Simulation summary

Q: What does r2SCAN+rVV10 give for HfI4 adsorbed on bare monoclinic ZrO2(-111) (coverage 0.75 per nm², intact)?
A: The adsorbate net charge from Bader analysis is -0.04 e and the shift in the local vacuum level above the surface upon adsorption is 1.01 eV.

Task: estimate the HSE06 on r2SCAN geometries result for an O atom (bonded to 1 In and 2 Ga at 1.88 to 2.16 Å) in In-Ga-O in the amorphous phase (In:Ga at. ratio 1:5) (pristine structure from quench run 3) (remark: such values missed their lab check; a learned potential made the glass).
Answer: nuclear quadrupole coupling constant C_Q of ¹⁷O 6.80 MHz

Task: estimate the transition-state theory on PBEsol with r2SCAN+rVV10's prefactor result for a single Ta adatom on monolayer h-BN under 1.5% of biaxial tension (remark: the same calculation in r2SCAN+rVV10 missed its lab check on barriers; functionals disagree on its spin).
Answer: hop frequency per pathway in the easiest direction at 25 °C 830000 s⁻¹, hop frequency per pathway in the easiest direction at 100 °C 1.2e+07 s⁻¹, hop frequency per pathway in the easiest direction at 250 °C 2.4e+08 s⁻¹ and hop frequency per pathway in the easiest direction at 400 °C 1.3e+09 s⁻¹

Q: What does PBEsol ΔSCF on r2SCAN+rVV10 geometries give for a surface Si atom (bonded to 3 Si, and to C of the adsorbate; 0.3 Å below the adsorbate-free surface's top heavy atom) beside intact adsorbed Pt(MeCp)Me3 on bare Si(100) p(2×2) surface with tilted dimers (surface coverage 0.85 nm⁻²) (remark: its lab check passed, but had no case like this; partly dissociated, with a bond stretched by over 18%; at best metastable, as a reacted form is lower)?
A: The Si 2p3/2 core ionization energy (relative to the vacuum level of the surface with no adsorbate, calibrated using one experimental peak) is 104.53 eV and the ΔE<sub>B</sub>(Si 2p3/2) relative to the substrate line is 0.19 eV.

Q: What does DD-r2SCAN give for S substituting for O (S<sub>O</sub>) in ordered Hf<sub>0.5</sub>Zr<sub>0.5</sub>O<sub>2</sub> (space group #7) (O site, CN = 2 Hf + 1 Zr, ⟨d⟩ = 2.11 Å, M = 1 μB (q = +3) and 0 μB (q = +2), metastable geometry for q = +3) (remark: one charge is never the lowest (negative U); from an extrapolated curve; such barriers missed their lab check, and real ones can be far lower)?
A: The classical electron-capture energy barrier from the crossing of the configuration-coordinate curves, initial charge +3 is 2.45 eV.

Q: What does HSE06 (partly with r2SCAN force constants) + T-matrix and Boltzmann transport give for Co in an interstitial position (Co<sub>i</sub>) in zinc-blende BAs (defect charge +1, spin moment 2 μ<sub>B</sub>, phonon-electron scattering not included) (remark: the same calculation in r2SCAN missed its lab check on dopants that give free carriers; leaves out scattering by the defect's spin or reorientation; from a small supercell, whose images affect the defect strongly)?
A: The defect concentration giving Δκ<sub>L</sub>/κ<sub>L</sub>,0 = −10% at 300 K is 3.6e+17 per cm³ and the defect concentration giving Δκ<sub>L</sub>/κ<sub>L</sub>,0 = −50% at 300 K is 3.9e+18 per cm³.

Q: What does ωB97X-D3(BJ) give for the gas-phase conversion of WBr5 to W(HCOO)Br4 via protonolysis by HCOOH with release of HBr?
A: The r_H–Br (new bond in product 2) is 1.42 angstrom and the Mayer bond order (MBO) of the newly formed H–Br bond in the second product is 0.99.

Task: estimate the DFT-r2SCAN result for an Y atom inserted into amorphous TiN (initial guess: largest voids, structure relaxed, mean across sites) (remark: this method missed its lab check; a learned potential made the glass; an estimate, as the glass settled further at some sites; single hops understate the barrier to diffusion).
Answer: solution energy at the transition state of the lowest-barrier hop (bulk Y reference) 1.86 eV